Y3Ga4Al7 [C2/m, no. 12] by r²SCAN => hyperbolic window width 0.00 eV, mean ε2 over 800–2500 nm (interband only, no Drude term) 60
Ta5W3 [Cmmm, no. 65] by r²SCAN => hyperbolic window width 0.00 eV, mean ε2 over 800–2500 nm (interband only, no Drude term) 18
PdPt2Sn4 [C2/m, no. 12] by r²SCAN => hyperbolic window width 0.00 eV, mean ε2 over 800–2500 nm (interband only, no Drude term) 42
Pd3CuZn12 [P4/mmm, no. 123] by r²SCAN => hyperbolic window width 0.00 eV, mean ε2 over 800–2500 nm (interband only, no Drude term) 19
Ti3AuCN [P-3m1, no. 164] by r²SCAN => hyperbolic window width 0.00 eV, mean ε2 over 800–2500 nm (interband only, no Drude term) 52
ZrGa3Al2 [Cmmm, no. 65] by r²SCAN => hyperbolic window width 0.00 eV, mean ε2 over 800–2500 nm (interband only, no Drude term) 58
La6Ag5Ga [Immm, no. 71] by r²SCAN => hyperbolic window width 0.00 eV, mean ε2 over 800–2500 nm (interband only, no Drude term) 32
InGa2Te4 [P-42m, no. 111] by r²SCAN+rVV10 => hyperbolic window width 0.00 eV, mean ε2 over 800–2500 nm (interband only, no Drude term) 3.8
Zr2TiNi2 [Immm] by r²SCAN => hyperbolic window width 0.00 eV, mean ε2 over 800–2500 nm (interband only, no Drude term) 51
hexagonal close-packed Rh by r²SCAN => hyperbolic window width 0.00 eV, mean ε2 over 800–2500 nm (interband only, no Drude term) 77
Au2Zn2Sb [I4/mmm, no. 139] by r²SCAN => hyperbolic window width 0.00 eV, mean ε2 over 800–2500 nm (interband only, no Drude term) 39
La2Au6Ge3 [P-62m] by r²SCAN => hyperbolic window width 0.00 eV, mean ε2 over 800–2500 nm (interband only, no Drude term) 41
LaPt3P [P4mm, no. 99] by r²SCAN => hyperbolic window width 0.00 eV, mean ε2 over 800–2500 nm (interband only, no Drude term) 42
La2CuAg [Pmc21, no. 26] by r²SCAN => hyperbolic window width 0.00 eV, mean ε2 over 800–2500 nm (interband only, no Drude term) 48
Pt3Te2 [C2/c] by r²SCAN => hyperbolic window width 0.00 eV, mean ε2 over 800–2500 nm (interband only, no Drude term) 45
C14 MoBe2 [P63/mmc, no. 194] by r²SCAN => hyperbolic window width 0.00 eV, mean ε2 over 800–2500 nm (interband only, no Drude term) 39